Computed values

We ran MACE-MPA-0+D3(BJ) (machine-learned potential) on the (100) surface of HfO<sub>6</sub>Sr<sub>2</sub>Zr in I4/m, #87 (8.7 Å thin film) and found that its γ<sub>surf</sub> is 1.5 J/m2.
When the (100) surface of HfO<sub>6</sub>Sr<sub>2</sub>Ti in I4/m, #87 (8.4 Å thin film) is calculated with MACE-MPA-0 (machine-learned potential), the γ<sub>surf</sub> is 1.1 J/m2.